Calculated properties

r2SCAN+rVV10 predicts that K2ZnBr4 (P21) has a lowest optical vibration at Γ of 34 cm⁻¹, a highest vibration at Γ, with the longitudinal shift of 240 cm⁻¹ and a mean frequency of the polar vibrations of 54 cm⁻¹. r2SCAN+rVV10 gives hexagonal NaMgAs (P63mc) a lowest optical vibration at Γ of 108 cm⁻¹ and a top vibration frequency of 308 cm⁻¹. r2SCAN+rVV10 gives tetragonal LiBaBiTe (I4/mmm) a lowest optical vibration at Γ of -73 cm⁻¹ and a highest vibration at Γ, without the longitudinal shift of 350 cm⁻¹. r2SCAN+rVV10 predicts that SD-Li2PO2N has a lowest optical vibration at Γ of 203 cm⁻¹, a highest vibration at Γ, with the longitudinal shift of 1192 cm⁻¹ and a mean frequency of the polar vibrations of 480 cm⁻¹. r2SCAN+rVV10 predicts that orthorhombic Sc3RhC4 (Immm) has a lowest optical vibration at Γ of 187 cm⁻¹ and a highest vibration at Γ, without the longitudinal shift of 1114 cm⁻¹. r2SCAN+rVV10 gives rhombohedral CBBF (R32) a lowest optical vibration at Γ of 72 cm⁻¹ and a highest vibration at Γ, with the longitudinal shift of 1383 cm⁻¹. r2SCAN+rVV10 gives beta-gallium(II) sulfide (P63/mmc) a lowest optical vibration at Γ of 23 cm⁻¹, a highest vibration at Γ, with the longitudinal shift of 366 cm⁻¹ and a least principal static permittivity of 5.31. r2SCAN+rVV10 predicts that trigonal LiBaLaCl6 (P3) has a lowest optical vibration at Γ of 76 cm⁻¹, a highest vibration at Γ, with the longitudinal shift of 272 cm⁻¹ and a mean frequency of the polar vibrations of 113 cm⁻¹. r2SCAN+rVV10 gives rhombohedral RbBiTe2 (R-3m) a lowest optical vibration at Γ of 53 cm⁻¹ and a highest vibration at Γ, with the longitudinal shift of 144 cm⁻¹. r2SCAN+rVV10 gives ErSCl (Pmmn) a lowest optical vibration at Γ of 67 cm⁻¹, a highest vibration at Γ, with the longitudinal shift of 358 cm⁻¹ and a least principal static permittivity of 5.28. DFT (r2SCAN) gives LiMgCuBe3 (R3m) a lowest optical vibration at Γ of 219 cm⁻¹ and a highest vibration at Γ, without the longitudinal shift of 589 cm⁻¹. r2SCAN+rVV10 gives rhombohedral GeAs2Te4 (R-3m) a lowest optical vibration at Γ of -64 cm⁻¹ and a highest vibration at Γ, with the longitudinal shift of 197 cm⁻¹. r2SCAN+D4 predicts that orthorhombic YBi2O3Cl3 (Pmmn) has a lowest optical vibration at Γ of 57 cm⁻¹, a highest vibration at Γ, with the longitudinal shift of 561 cm⁻¹ and a least principal static permittivity of 10.37. r2SCAN+rVV10 gives tetragonal potassium tetraperoxovanadate (I-42m) a lowest optical vibration at Γ of 58 cm⁻¹ and a highest vibration at Γ, with the longitudinal shift of 966 cm⁻¹. r2SCAN+D4 predicts that tetragonal holmium oxybromide (P4/nmm) has a lowest optical vibration at Γ of 71 cm⁻¹, a highest vibration at Γ, with the longitudinal shift of 598 cm⁻¹ and a least principal static permittivity of 5.49. r2SCAN+rVV10 predicts that Al2SeS4 (I4/m) has a lowest optical vibration at Γ of 115 cm⁻¹ and a highest vibration at Γ, with the longitudinal shift of 512 cm⁻¹. r2SCAN+rVV10 predicts that monoclinic LiSbS2 (C2/c) has a lowest optical vibration at Γ of 61 cm⁻¹ and a highest vibration at Γ, with the longitudinal shift of 335 cm⁻¹. r2SCAN+rVV10 gives PbO (P21/m) a lowest optical vibration at Γ of 37 cm⁻¹ and a highest vibration at Γ, with the longitudinal shift of 516 cm⁻¹. r2SCAN+rVV10 predicts that CsSeCN (P4mm) has a lowest optical vibration at Γ of 63 cm⁻¹ and a highest vibration at Γ, with the longitudinal shift of 2101 cm⁻¹. r2SCAN+rVV10 gives monoclinic Hg2Zn3(CN)4Cl2 (Cm) a lowest optical vibration at Γ of -17 cm⁻¹ and a highest vibration at Γ, with the longitudinal shift of 2281 cm⁻¹. r2SCAN+rVV10 predicts that orthorhombic RbGe3As3 (Pnma) has a lowest optical vibration at Γ of 22 cm⁻¹ and a highest vibration at Γ, with the longitudinal shift of 295 cm⁻¹. r2SCAN+rVV10 gives CsGeIBr2 (Amm2) a lowest optical vibration at Γ of 25 cm⁻¹, a highest vibration at Γ, with the longitudinal shift of 212 cm⁻¹ and a mean frequency of the polar vibrations of 42 cm⁻¹. r2SCAN+rVV10 predicts that hexagonal LiSnN (P63mc) has a lowest optical vibration at Γ of 26 cm⁻¹, a highest vibration at Γ, with the longitudinal shift of 556 cm⁻¹ and a mean frequency of the polar vibrations of 320 cm⁻¹. DFT (r2SCAN) gives tetragonal BaIn2Al2 (I4/mmm) a lowest optical vibration at Γ of -32 cm⁻¹ and a highest vibration at Γ, without the longitudinal shift of 241 cm⁻¹.